monoclinic Ba2SrBeO4(001) surface (space group P21/c, #14) | r2SCAN+rVV10 (remark: about 1.4 eV more on a face of like energy) | semilocal ionisation energy 2.18 eV | semilocal electron affinity -1.12 eV